DFT results

| formula | space group | case | method | remark | result |
|---|---|---|---|---|---|
| Ti2Nb2In | - | (010) thin film, ≈11-Å-thick layer with the outermost In substituted by Al, indices in the ordered crystal's lattice basis | DFT (r2SCAN) | doubtful | calculated energy band gap 0.00 eV |
| MnRhP | Pnma, #62 | - | DFT (r2SCAN) | - | softest optical mode frequency at q = 0 (negative if unstable) 92.10 cm^-1 |
| Sn3Se4 | C2/m | (001) surface, 6.2 Å film | DFT-PBEsol | - | E_surf 0.52 J/m² |
| NbMnAs (10-10) | P-62m, #189 | 16.7 Å slab | HSE12s | not the ground state | net spin moment 1.20 μ_B/atom |
| CoPt2Ni (11-20) | R-3m, #166 | 5.3 Å slab | hybrid DFT (HSE06) | - | work function 4.63 eV |
| ordered ZrIn0.5Al0.5 (110) | Pmmm, #47 | 5.0 Å slab | DFT-PBEsol | - | calculated energy band gap 0.00 eV |
| Y4Ge2N | I4/mmm, #139 | - | r2SCAN+rVV10 | - | near-Fermi-level density of states (DOS, window half-width ≈ 0.2 eV) 0.690 states/eV per atom |
| SrTeO4 | I4_1/a, #88 | point defect V_Sr^0, calculated in a cell of 24 atoms | TM | - | total spin magnetic moment of the cell 2 Bohr magnetons; maximum site-projected spin moment 0.410 Bohr magnetons |